Q: What does HISS give for Sc4AsTe2Se2 in #12?
A: The volume is 24.4 Å³ per atom.

Task: estimate the DFT-r2SCAN result for Mg2Sc3Cu in P4/mmm.
Answer: length of lattice vector a 3.278 Å, c 11.90 Å, density 3.207 g cm⁻³, ⟨d_NN⟩ 2.980 Å and shortest interatomic distance 2.786 Å

Task: estimate the rVV10 result for TaNbRu2 in #123.
Answer: calculated band gap E_g 0.00 eV

Q: What does BEEF-vdW give for the point defect Ti_Sb (site 2 of 3) in hexagonal Sb2Te in #164 (1 out of 24)?
A: The density of electronic states g(E) within roughly 0.4 eV on either side of the Fermi level is 0.261 states/eV per atom, the spin polarisation in the vicinity of the Fermi level is 34.23 %, the cell spin magnetic moment is 1.044 Bohr magnetons and the largest local spin magnetic moment μ_spin is 0.953 Bohr magnetons.

Task: estimate the DFT-PBEsol result for YSc2Pd3 in #123.
Answer: frequency of the lowest Γ-point optical mode (negative values denote imaginary frequencies) 66.44 cm^-1

Q: What does DFT-r2SCAN give for Au substituting for Si in SiO2 in P6322 (1 in 12)?
A: The substitution energy is 13.39 eV.

Q: What does DFT-r2SCAN give for the point defect C_i^× in Ta2W3C5 in #187 (40-atom host supercell, chemical potentials taken from the elemental phases)?
A: The defect formation energy is 0.07 eV.

Task: estimate the DFT-PBEsol result for SnSb3 in #25 (remark: doubtful: it relaxed to a cell whose proportions differ from the given one's by over 8%).
Answer: density of electronic states g(E) within roughly 0.4 eV on either side of the Fermi level 0.489 states/eV per atom